Computed values

| Formula | Space group | System | Functional | Remark | Result |
|---|---|---|---|---|---|
| α-cristobalite SiO2(101) with 4.9 single silanols per nm² | - | surface O atom (bonded to Si, and to W of the adsorbate; 0.3 Å below the adsorbate-free surface's top heavy atom) beside the adsorbed product of the step O-WCl4* + NH3 → O-WCl3(NH2)* + HCl (earlier: WCl5 binds at O-H and loses Cl as HCl), coverage 0.61 per nm² | PBEsol ΔSCF on r2SCAN+rVV10 geometries | its lab check passed, but had no case like this; the product may have lower forms | EB(O 1s) (adsorbate-free surface E_vac = 0, calibrated to one experimental line) 537.33 eV; ΔBE(O 1s) vs. the substrate peak -0.61 eV |
| wurtzite GaN | P63mc | interstitial Ta, net spin 0 μB at charge +5 and 1 μB at charge +4 | DD-r2SCAN | the same atoms are lower as another defect; an unsure charge correction; such values missed their lab check | lattice relaxation energy in charge state +5, starting from the relaxed structure of charge state +4 0.74 eV; S (q = +5, from the q = +4 geometry) 24; effective phonon energy ħΩ in charge state +5, along the +5/+4 configuration coordinate 27 meV; lattice relaxation energy in charge state +4, starting from the relaxed structure of charge state +5 0.81 eV; S (q = +4, from the q = +5 geometry) 26; effective phonon energy ħΩ in charge state +4, along the +5/+4 configuration coordinate 27 meV |
| Si-terminated IrSi(011) (axes b < a < c) precovered with 10.2 H per nm² with one more adsorbed H atom | - | 1.57 nm² cell | rev-vdW-DF2 | this method missed its lab check on clean surfaces | energy of formation from H2(g) -0.21 eV; change in adsorption energy relative to the clean surface (positive = weaker binding) 0.15 eV |
| near-interface Ge dangling bond with three Ge back-bonds at Al2O3/Ge(001) | - | 0.7 Å into the Ge from interface 1, the upper (001) face of Ge against Al2O3, total charge 0, reaction: Ge-H + H2O → Ge-OH + H2 | HSE | one path at one site in one model; an end point may not be fully relaxed; not checked against measurements | final-state energy minus the summed energies of the separate neutral passivated site and gas-phase H2O molecule 0.75 eV |
| gaseous TaCl2Br | - | name: bromodichlorotantalum | binary-encounter-Bethe (BEB) theory on G0W0 levels//ωB97X-D3(BJ) | not checked against measurements; a ground state's spin is unsure | electron-impact total ionization cross section (TICS) at 8 eV 0.0526 Å²; electron-impact total ionization cross section (TICS) at 10 eV 0.405 Å²; electron-impact total ionization cross section (TICS) at 12 eV 1.00 Å²; electron-impact total ionization cross section (TICS) at 15 eV 3.41 Å²; electron-impact total ionization cross section (TICS) at 20 eV 7.55 Å²; electron-impact total ionization cross section (TICS) at 30 eV 12.5 Å² |
| the gas-phase protolysis Nb(CH3O)3F2 + CH3OH → Nb(CH3O)4F + HF | - | - | r2SCAN-D4//ωB97X-D3(BJ) | the same calculation in ωB97M-V missed its lab check on transition metals' reaction enthalpies | enthalpy change from reactants to products at 298 K 29.7 kJ mol⁻¹ |
| vapor-phase protolysis SnCl2 + CH3C(O)OH -> Sn(CH3C(O)O)Cl + HCl | - | - | transition-state theory with Eckart tunneling on r2SCAN-D4//ωB97X-D3(BJ) | the same calculation in ωB97M-V missed its lab check on rates | base-10 logarithm of the limiting high-pressure rate constant k∞ in cm³ molecule⁻¹ s⁻¹ at 100 °C -13.8; base-10 logarithm of the limiting high-pressure rate constant k∞ in cm³ molecule⁻¹ s⁻¹ at 200 °C -14.0; base-10 logarithm of the limiting high-pressure rate constant k∞ in cm³ molecule⁻¹ s⁻¹ at 300 °C -14.0; base-10 logarithm of the limiting high-pressure rate constant k∞ in cm³ molecule⁻¹ s⁻¹ at 400 °C -14.1 |
| hydrogen-passivated Si0.5Ge0.5(100)-2×1 surface (one H on each dimer atom) | - | F atom (in F5W; bonded to W; one of 5 alike) of the adsorbed product of the step Si-H* + WF6 → Si-WF5* + HF, coverage 0.82 per nm² | PBEsol ΔSCF on r2SCAN+rVV10 geometries | not checked against measurements; one random arrangement of the alloy; the product may have lower forms; less sure, as electrons probably drifted into a level that the hole pulls down | F 1s binding energy shift relative to F bonded to W in gas-phase WF6 -3.65 eV |
| Al2O3 (amorphous, 7.2 surface OH per nm²) | - | C atom (bonded to 3 H and C; one of 3 alike) of intact adsorbed tBuCOOH, coverage 0.90 per nm² | HSE06 ΔSCF on r2SCAN+rVV10 geometries | not checked against measurements; one small patch, and a learned potential made the glass; the surface is metastable, as it has a lower form | core-level C 1s binding-energy shift (relative to C bonded to 3 H and C in gaseous tBuCOOH, a mean over 3 such atoms) -0.16 eV |
| silicon (100) surface in the 2×1 reconstruction with one hydrogen atom bonded to each dimer atom | - | surface Si atom (bonded to 3 Si, and to Ni of the adsorbate; 0.1 Å below the adsorbate-free surface's top heavy atom) beside the adsorbed product of the step Si-H* + Ni(acac)2 → Si-Ni(acac)* + Hacac, coverage 0.85 per nm² | PBEsol ΔSCF on r2SCAN+rVV10 geometries | its lab check passed, but had no case like this; the product may have lower forms | EB(Si 2p3/2) (adsorbate-free surface E_vac = 0, calibrated to one experimental line) 103.95 eV; ΔBE(Si 2p3/2) vs. the substrate peak -0.04 eV |
| reaction HI* → H* + I* on Co/Si-terminated CoSi(100) precovered with 6.0 I per nm² | - | 1.17 nm² cell | harmonic transition-state theory on r2SCAN+rVV10//rev-vdW-DF2 | the same calculation in rev-vdW-DF2 missed its lab check on clean surfaces' barriers; the slab's lower magnetic state isn't used | log10(kf/s⁻¹) at 200 °C 5.6; log10(kf/s⁻¹) at 300 °C 6.8; log10(kf/s⁻¹) at 400 °C 7.7; log10 of the reverse rate coefficient in s⁻¹ per surface site at 300 °C, for unit coverages of the reacting species 6.3; log10 of the probability of reaction per impinging gas molecule at 300 °C, provided the layer does not block it -4.9 |
| TiBr4 on Si-terminated C54 TiSi2(111) with preadsorbed CH3 (8.8 nm⁻²) | - | 1.36 nm² cell | RPBE//rev-vdW-DF2 | the same calculation in rev-vdW-DF2 missed its lab check on clean surfaces; the surface itself rearranges; may include a further rebuilding of the surface | adsorption energy ΔE_ads (exothermic negative) 0.11 eV |
| an In vacancy with added 2 H near the interface of amorphous HfO2 on amorphous In2O3 | - | 0.8 Å into the amorphous In2O3 from interface 1 | HSE | one site in one model; includes a wider rearrangement of the stack; not checked against measurements | ΔE_pass relative to H2 molecules, EF at mid-gap of a-In2O3 (negative = exothermic) -4.22 eV |
| α-TeO2 | P4_12_12 | substitutional Ir on the Te site (Ir_Te), with the pure elements as reservoirs | rev-vdW-DF2 with HSE06 band edges | not checked against measurements | formation energy ΔEf with the Fermi level at the center of the bandgap 3.15 eV; stable charge state q at midgap EF -1 e |
| the reaction HCOOH* → HCO* + OH* on Ir(111) precovered with 7.8 CO per nm² | - | 1.03 nm² cell | r2SCAN+rVV10//rev-vdW-DF2 | the same calculation in rev-vdW-DF2 missed its lab check on clean surfaces' barriers; the layer rearranges into a higher form than its reference, and a lower one may exist; any barrier to entering the layer is left out | Ea,app (from the gas-phase reactant) -0.21 eV |
| rutile SnO2, clean (110) surface | - | ordered monolayer of the phosphonic acid C12H11O3P (R-PO(OH)2 → RPO3H* + H*, R = biphenyl-4-yl, H* on a surface anion), 3.11 molecules per nm², 2 per cell | BEEF-vdW on rev-vdW-DF2 geometries | this kind of calculation missed its lab check; sensitive to the slab's thickness; such changes were mostly too negative; a proton has passed between the heads, so the equation gives their average form | work function change upon coating (vacuum level shift, no band bending) -1.79 eV |